Calculated properties

A nanosheet of Mn$_2$PSbSe$_6$ (R3) (N = 2 layers) was studied in DFT (LDA), where its density of states within about 0.2 eV of the Fermi level equals 0.506 states/eV per atom, its spin polarisation near the Fermi level equals 46.68 % and its largest spin moment on one atom equals 3.745 μB.

Within DFT (PBE), the (100) surface of SiTiY (P4/nmm) (film 10.1 angstroms in thickness) is found to have a density of states within about 0.2 eV of the Fermi level of 0.927 states/eV per atom, a spin polarisation near the Fermi level of -1.59 % and a largest spin moment on one atom of 0.400 μB.

Within DFT (r2SCAN), the (110) surface of Al$_2$CoRu (P4/mmm) (film 10.3 angstroms in thickness) is found to have a density of states within about 0.2 eV of the Fermi level of 0.664 states/eV per atom.

Within PBE+D3(BJ), a nanosheet of HfS$_8$Sn$_2$Ta (P2/m) (thickness 1 layer) is found to have a density of states within about 0.2 eV of the Fermi level of 0.144 states/eV per atom.

A slab cut parallel to the (001) plane of CaGe (thickness ~8 Å, La replacing the outermost Ca atoms) was studied in DFT (LDA), where its density of states within about 0.2 eV of the Fermi level equals 0.449 states/eV per atom.

AsB$_2$N (Cm) was studied in DFT (PBEsol), where its density of states within about 0.2 eV of the Fermi level equals 0.203 states/eV per atom and its mean Fermi velocity equals 5.134 10⁵ m/s.

The (11-20) surface of Ag$_3$Au (R-3m) (film 7.2 angstroms in thickness) was studied in DFT (PBEsol) (remark: doubtful), where its density of states within about 0.2 eV of the Fermi level equals 0.332 states/eV per atom.

The (100) surface of AgCu$_2$Sn (Ama2) (film 6.7 angstroms in thickness) was studied in PBEsol+D3(BJ), where its density of states within about 0.2 eV of the Fermi level equals 0.405 states/eV per atom.

Within DFT (PBEsol), the (010) surface of Ni$_2$Pd$_4$Si$_3$ (Amm2) (film 10.6 angstroms in thickness) is found to have a density of states within about 0.2 eV of the Fermi level of 0.305 states/eV per atom.

Within rSCAN, the (001) surface of Bi$_2$Ca (Cmcm) (film 11.3 angstroms in thickness) is found to have a density of states within about 0.2 eV of the Fermi level of 0.565 states/eV per atom.

The (010) surface of MoSi$_6$W$_2$ (Fmmm) (film 7.9 angstroms in thickness) was studied in DFT (r2SCAN), where its density of states within about 0.2 eV of the Fermi level equals 0.470 states/eV per atom.

Within DFT (PBE), the (110) surface of NiSi$_2$ (Fm-3m) (film 9.5 angstroms in thickness) is found to have a density of states within about 0.2 eV of the Fermi level of 0.320 states/eV per atom.